Calculated properties

## amorphous In-Zn mixed oxide with a molar In-to-Zn ratio of 1:5, Zn atom (bonded to 4 O; 2.36 Å from the defect) at an O vacancy holding two H (charge +2; as one H on metal and a hydroxyl; the missing O was bonded to 2 In and 2 Zn; nearest metals Zn at 1.9 Å, Zn at 1.9 Å, In at 2.6 Å, In at 2.9 Å and Zn at 3.3 Å)
LAK on r2SCAN geometries results
remark: such values missed their lab check; a learned potential made the glass; the sign means little, as η is near 1
⁶⁷Zn quadrupolar coupling constant C_Q: 13.2 MHz

## amorphous In-Zn mixed oxide with a molar In-to-Zn ratio of 1:3, Zn atom (bonded to 4 O; 2.59 Å from the defect) at interstitial H (charge -1; as a hydroxyl; nearest metals In at 2.5 Å, Zn at 2.5 Å, Zn at 2.6 Å, Zn at 2.6 Å and Zn at 2.7 Å)
HSE06 on r2SCAN geometries results
remark: such values missed their lab check; a learned potential made the glass; it may ionize in a larger cell; metals trap two of the electrons, and in HSE06 such forms are almost never as stable as charge +1; includes a lasting rearrangement of the glass
⁶⁷Zn quadrupolar coupling constant C_Q: 18.9 MHz

## amorphous Ga-Zn mixed oxide with a molar Ga-to-Zn ratio of 1:5, Zn atom (bonded to 4 O at 1.93 to 2.14 Å), defect-free, quenched sample 5
r2SCAN with semicore states results
remark: such values missed their lab check; a learned potential made the glass
⁶⁷Zn quadrupolar coupling constant C_Q: 22.6 MHz

## amorphous Ga-Zn mixed oxide with a molar Ga-to-Zn ratio of 1:2, Zn atom (bonded to 4 O; 3.38 Å from the defect) at an O vacancy holding two H (charge +2; as one H on metal and a hydroxyl; the missing O was bonded to 1 Ga and 3 Zn; nearest metals Ga at 1.7 Å, Zn at 2.1 Å, Zn at 2.3 Å, Zn at 2.9 Å and Ga at 3.4 Å)
LAK on r2SCAN geometries results
remark: such values missed their lab check; a learned potential made the glass
⁶⁷Zn quadrupolar coupling constant C_Q: 21.1 MHz